DFT results

compound & symmetry & measured & functional & a-axis lattice constant [angstrom] & theoretical density [g cm⁻³] & nearest-neighbor distance averaged over all atoms [angstrom] & shortest center-to-vertex distance in the S coordination polyhedron [angstrom] & longest center-to-vertex distance in the S coordination polyhedron [angstrom] \\
\hline
cubic NpS & Fm-3m, No. 225 & a = 5.532 Å (NaCl type) & PBEsol & 5.395 & 11.38 & 2.698 & 2.698 & 2.698 \\